Calculated properties

monoclinic HfO2 in P21/c, nearest-neighbor N_O–Ba_Hf pair, charge +2, spin 1/2, on the O site with 3 Hf at a mean 2.08 Å, about C1 symmetry, nucleus: Ba with 9 O at 2.32 to 3.16 Å and 1 N at 2.85 Å, part of the defect, 2.85 Å from the atom with the most spin
functional: HSE06 hybrid DFT
remark: the isotropic part lacks core polarization
principal ¹³⁷Ba hyperfine value (smallest in size): 12.5 MHz
principal ¹³⁷Ba hyperfine value (middle in size): 13.8 MHz
principal ¹³⁷Ba hyperfine value (largest in size): 20.1 MHz

pristine (010) facet of Pnma NiSi (smallest lattice constant b), Cl atom (bonded to Si, and to Ni of the surface) of intact adsorbed SiMe2Cl2, adsorbed at a surface density of 0.89 × 10¹⁴ per cm²
functional: r2SCAN ΔSCF on r2SCAN+rVV10 geometries
remark: its lab check passed, but had no case like this; the thin slab distorts; the surface is metastable, as it has a lower form; at best metastable, as a reacted form is lower
core-level Cl 2p3/2 binding energy (from the Fermi level, calibrated to one measured line): 200.41 eV

α-cristobalite SiO2(101) with 4.9 single Si-OH groups per nm², reaction O-Mn(iPr-amd)* + H2S → O-Mn(SH)* + HiPr-amd (co-reactant's ligand exchange; following O-H* + Mn(iPr-amd)2 → O-Mn(iPr-amd)* + HiPr-amd; the grafted Mn is bonded to one O and one OH of the surface; iPr-amd = N,N'-diisopropylacetamidinato), slab model with a 1.63 nm² lateral cell
functional: transition-state theory on RPBE//r2SCAN+rVV10
remark: r2SCAN+rVV10 missed its lab check on barriers; a barrierless path may exist; a lower path may exist
log10 of the rate of crossing the barrier in s⁻¹ (from the gas at 1 Torr, per free site, 100 °C): -1.3
log10 of the rate of crossing the barrier in s⁻¹ (from the gas at 1 Torr, per free site, 200 °C): -0.6
log10 of the rate of crossing the barrier in s⁻¹ (from the gas at 1 Torr, per free site, 300 °C): -0.2
log10 of the rate of crossing the barrier in s⁻¹ (from the gas at 1 Torr, per free site, 400 °C): 0.2

NbSi2 in P6222, point defect Be_Nb
functional: r2SCAN meta-GGA
remark: not checked against measurements
solution energy (against bulk Be and bulk Nb): 3.97 eV

anatase TiO2 in I41/amd, N on O's site, net spin 1 μB at charge +2 and 0 μB at charge +1, in a metastable form at charge +2
functional: DD-r2SCAN
remark: one charge is never the lowest (negative U); such values missed their lab check
vertical emission energy if radiative (electron capture at charge +2): 0.11 eV
vertical photoionization energy (electron release from charge +1): 2.72 eV

short-circuited Mo(110)/Hf0.5Zr0.5O2(001)/Mo(110) capacitor with a polar Pca2_1 film, 8-cation-plane ordered-alloy film, bcc Mo electrodes strained to the film's in-plane lattice, abrupt monodomain model, P referenced to cubic fluorite, top electrode's interfacial plane replaced by Al, polarization directed toward the top interface
functional: PBEsol on r2SCAN+rVV10 geometries
remark: not checked against measurements
out-of-plane electric field in the film (negative if it opposes the polarization): -4.5 MV/cm

zircon (ZrSiO4), point defect N_O, charge +3, spin 1, about C1 symmetry, nucleus: Zr with 8 O at 2.02 to 2.71 Å, 3.68 Å from the atom with the most spin
functional: PBEsol on HSE06 geometries
remark: this charge is never the stable one; a lower, rearranged state exists; the isotropic part is numerically unsure by about 3 MHz; the isotropic part lacks core polarization
isotropic ⁹¹Zr hyperfine coupling a: -1.67 MHz

V_O near the a-HfO2/a-Al2O3 interface, d = 1.9 Å from interface 1 into a-Al2O3, local coordination 3 × Al, EF = EV (a-HfO2), μ ref. O2 molecule
functional: r2SCAN meta-GGA
remark: one site in one model; not checked against measurements
formation energy (charge +1): 3.44 eV
formation energy (charge 0): 6.24 eV

hydroxylated bixbyite In2O3(111), with 3.4 bridging OH per nm², reaction O-H* + InMe3 → O-InMe2* + CH4 (first ligand exchange), 1.78 nm² cell
functional: ωB97M-V//r2SCAN+rVV10
remark: r2SCAN+rVV10 missed its lab check on barriers; the path ends above the lowest product, and the step's own rise may be far lower
overall barrier (largest rise from any state to a later one, desorption included): 1.05 eV

(11-20)-oriented α-AlF3, reaction Al(PMe3)2* + 3 F* → Al vacancy + AlF3(PMe3)2(g) at a top Al atom (originally bonded to 5 F), periodic surface cell, 1.39 nm² in area
functional: r2SCAN+rVV10
remark: not checked against measurements; a state may be metastable
desorption energy of the etch product: 3.96 eV

an O vacancy near the interface of HfO2 on GaN(0001), 2.1 Å into the amorphous HfO2 from interface 2, the N face, (000-1), of GaN against HfO2, at a site bonded to 3 Hf
functional: HSE06 hybrid DFT
remark: one site in one model; this method missed its lab check
vertical level above valence band of GaN (charge +1 to 0): 3.81 eV
relaxation energy after the vertical transition (charge +1 to 0): 0.93 eV
vertical level above valence band of GaN (charge 0 to +1): 1.82 eV
relaxation energy after the vertical transition (charge 0 to +1): 1.06 eV
mass-weighted displacement ΔQ between the charge states (+1/0): 5.5 amu^½ Å

O vacancy with added Cl near the interface of nitrided SiO2 on the polar faces of 4H-SiC, 0.9 Å deep in nitrided amorphous SiO2, counted from interface 1 (Si face (0001) of 4H-SiC)
functional: HISS
remark: one site in one model; the same calculation in HSE06 missed its lab check
transition level above valence band of 4H-SiC (+1/0): 3.04 eV
transition level above valence band of 4H-SiC (0/-1): 3.67 eV

InAlP2 (P-4m2) with C on 3.12% of the In sites (3.4×10²⁰ cm⁻³), ordered alloy, periodic array of neutral dopants, at the undoped r2SCAN lattice, site symmetry m, no spin-orbit coupling
functional: r2SCAN meta-GGA
remark: not checked against measurements; another form is close in energy, and other methods may prefer it
shift of the valence band edge on doping (aligned at the host's cores): 0.024 eV
spectral weight kept by the valence band edge: 75 %
share of the valence band edge on C: 0.6 %
spin splitting of the valence band edge (minority minus majority): 0.025 eV
shift of the conduction band edge on doping (aligned at the host's cores): 0.047 eV
spectral weight kept by the conduction band edge: 79 %

aqueous [Ag(NO3)2(H2O)2]⁻, roughly seesaw, singlet, ligand bound by 2 O; ligand, in any protonation state: nitrate
functional: ωB97M-V/SMD//B3LYP-D4 with no outer waters
intrinsic atomic orbital charge on Ag: 0.76 e
mean intrinsic atomic orbital charge per NO3 ligand: -0.88 e
mean intrinsic atomic orbital charge per water ligand: 0.01 e
intrinsic atomic orbital charge on the most positive H: 0.422 e

aqueous oxidation of the Si-H bond of Si(SiH3)2F-H (a cluster model of silicon) by peracetic acid with HF, 1 mol dm⁻³ preassociated etchant, 3 further water molecules treated explicitly, oxidation in more than one elementary step
functional: r2SCAN-D4/SMD//B3LYP-D4
remark: this method missed its lab check; in ωB97M-V/SMD it lies below a neighboring minimum, so is no barrier from that side
Gibbs energy of the first transition state relative to the separated reactants (Si-O forms and H transfer, 25 °C): 27.6 kJ/mol

H adsorbed on clean ZrN(100), coverage 4.8 nm⁻², periodic surface cell, 0.84 nm² in area
functional: RPBE//r2SCAN+rVV10
remark: a rebuilt layer, which a real surface needn't reach
work function: 3.54 eV
change in work function from the unmodified surface: 1.42 eV

one fluorine atom introduced into the amorphous WSi2 structure, lowest-energy site, averaged over cells
functional: r2SCAN meta-GGA
remark: a most stable site has a host atom moved to another place, and a lower one may have been missed; a learned potential made the glass
coordination number of F: 1

quartz-type GeO2, nearest-neighbor v_O–Al_Ge pair, charge +1, atom: O with 1 Al at 1.70 Å and 1 Ge at 1.71 Å, 1.7 Å from the defect
functional: PBEsol ΔSCF on r2SCAN geometries
remark: such values missed their lab check
core-level O 1s binding-energy shift (relative to the perfect crystal): -0.39 eV

the gas-phase dissociative ionization e⁻ + PdH(hfac) → Pd(hfac) + H⁺ + 2 e⁻, hfac: hexafluoroacetylacetonato
functional: PBE0-D3(BJ)//ωB97X-D3(BJ)
remark: not checked against measurements
thermochemical threshold energy at 0 K: 15.68 eV

the reaction Mo((CH3)3CN)2Cl2* + H* → Mo((CH3)3CN)2Cl* + HCl* on Mo(110) precovered with 11.4 H per nm², 1.75 nm² cell
functional: r2SCAN+rVV10//rev-vdW-DF2
remark: the same calculation in rev-vdW-DF2 missed its lab check on clean surfaces' barriers; only an estimate, as no saddle converged
activation barrier from the separately adsorbed reactants: 3.01 eV

AlN, nearest-neighbor Mg_Al–Li_Al pair, charge 0, spin 3/2, about Cs symmetry, nucleus: N with 2 Al at 1.86 Å, 1 Li at 1.97 Å and 1 Mg at 2.08 Å, with the most spin
functional: HSE06 hybrid DFT
net p spin on the atom (in its PAW sphere): 0.502 electrons

WSi2 in I4/mmm, vacancy-mediated cadmium diffusion, Si-site substitutional–vacancy pair, vacancy also on the Si site
functional: r2SCAN meta-GGA
remark: this method missed its lab check; may not be converged with the cell's size
activation energy of diffusion at a fixed vacancy concentration: 0.94 eV

the reaction Rh(C2H4)2(acac)* → Rh(C2H4)(acac)* + C2H4* on Rh(211) precovered with 11.2 H per nm², 1.78 nm² cell, acac: acetylacetonate
functional: harmonic transition-state theory on rev-vdW-DF2
remark: this method missed its lab check on clean surfaces' barriers; DFT didn't follow the whole path; may be too fast, as any rise to the separated fragments isn't counted
log10 of the forward rate constant in s⁻¹ (200 °C): 11.3
log10 of the forward rate constant in s⁻¹ (300 °C): 11.6
log10 of the forward rate constant in s⁻¹ (400 °C): 11.8
log10 of the reaction probability per collision from the gas (300 °C, if the layer doesn't block it): 0.0

S incorporated interstitially just under the mixed Si–Ti termination of TiSi(210), axes b < c < a, 1.0 S atoms/nm², most stable site up to 2.15 Å deep
functional: rev-vdW-DF2
remark: metastable, as a structure with a displaced host atom lies over 1 eV lower
largest displacement of a host atom: 0.47 Å
strain energy of the host lattice: 1.75 eV

R3m-structured InGaZnO4 with 7.7×10²⁰ Lu atoms per cubic centimeter in place of 6.25% of its Ga atoms, Ga and Zn on separate crystal planes, periodically arranged neutral dopants, cell fixed to the undoped r2SCAN one, spin-orbit interaction omitted
functional: LAK on r2SCAN geometries
remark: not checked against measurements
number of free carriers per dopant in the host's bands: 0.00

clean TiN(100) surface, one impact of a neutral 35 eV Ar atom, incident along the normal, aimed at a point 0.1 Å from the highest Ti atom, on a line that passes 0.10 Å from Ti 0.2 Å below the top and 0.10 Å from N 2.2 Å below the top, slab at 0 K, at the moment of the greatest force on the projectile
functional: r2SCAN+rVV10 on r2SCAN geometries
remark: not checked against measurements; one trajectory, not a mean
potential energy (relative to the slab at rest and the projectile far away): 21.29 eV

Al7BN8 in Cm, point defect Ni_i, alloy with an ordered atomic arrangement
functional: r2SCAN with HSE06 band edges
remark: a lower state may be missing; less sure for a partly filled d or f shell; a charge may not be stable; an unsure finite-size correction; the host's gap may be too narrow
transition level above valence band (+4/+2): 0.05 eV
transition level below conduction band (+4/+2): 5.03 eV

Ga-doped ZnSe (F-43m, 6.25% of Zn sites substituted, 1.4×10²¹ cm⁻³), regularly spaced neutral dopants, constrained to the pristine r2SCAN cell, no SO coupling
functional: TASK on r2SCAN geometries
remark: not checked against measurements; its carriers are neither clearly free nor bound
calculated mean energy of the majority-spin Ga s level in the gap (above the valence band edge): 2.44 eV
calculated bottom of the majority-spin Ga s level in the gap (above the valence band edge): 2.21 eV
calculated top of the majority-spin Ga s level in the gap (above the valence band edge): 2.50 eV
filling of the majority-spin Ga s level in the gap: 100 %
share on Ga of the majority-spin Ga s level in the gap: 37 %

GaN, nearest-neighbor v_N–Mn_Ga pair, charge -1, spin 2, about C1 symmetry, nucleus: N with 4 Ga at 1.94 to 1.95 Å, 4.31 Å from the atom with the most spin
functional: PBEsol on HSE06 geometries
remark: may be spin-contaminated
isotropic ¹⁴N hyperfine coupling a: -2.16 MHz
axial ¹⁴N hyperfine coupling b (A∥ = a + 2b): -0.13 MHz
quadrupole coupling eQVzz/h of ¹⁴N: 0.25 MHz
net spin on the atom (in its Voronoi cell): -0.019 electrons

adsorbate-free Pd(111), Si atom (in ClSi; bonded to Cl, and to 3 Pd of the surface) of reacted Si2Cl6 (split into Cl3Si (on Pd), 2 × Cl (on Pd) and ClSi (on Pd)), adsorbed at a surface density of 0.95 × 10¹⁴ per cm²
functional: PBEsol ΔSCF on r2SCAN+rVV10 geometries
remark: not checked against measurements; other products may be lower
core-level Si 2p3/2 binding-energy shift (relative to Si bonded to 3 Cl and Si in gaseous Si2Cl6, after adding the adsorbate-free surface's work function): -3.54 eV

Mo2C in Pbcn, point defect Cd_Mo
functional: r2SCAN meta-GGA
remark: not checked against measurements
solution energy (against bulk Cd and bulk Mo): 2.72 eV

gas-phase abstraction SiH(N(CH3)2)3 + Br → Si(N(CH3)2)3 + HBr
functional: ωB97X-D3(BJ)
Br-H distance (new bond in the second product): 1.42 Å
Br-H Mayer bond order (new bond in the second product): 0.99
Hirshfeld charge on the Br in the second product: -0.10 e